We ran DFT-HSE06 on the complex formed by a substitutional beryllium impurity and a substitutional beryllium impurity in C in Fd3̄m (charge 0, spin 1, about C3v symmetry, nucleus: Be with 3 C at 1.77 Å and 1 Be at 1.86 Å, part of the defect, 1.77 Å from the atom with the most spin) and found that its smallest in absolute value of the three ⁹Be principal hyperfine couplings is 6.82 MHz, its middle in absolute value of the three ⁹Be principal hyperfine couplings is 6.82 MHz and its largest in absolute value of the three ⁹Be principal hyperfine couplings is 10.2 MHz.